HSE06 predicts that Ac2Sn2O7 [Fd-3m] has a calculated energy band gap of 3.9 eV.
HSE06 predicts that Co1 O8 Ru1 Sr4 [No. 65] has a calculated energy band gap of 2.6 eV.
HSE06 gives Ag1 F8 Ra2 [No. 71] a calculated energy band gap of 2.8 eV.
HSE06 gives Li2ZnSnO4 [Pc] a calculated energy band gap of 3.7 eV.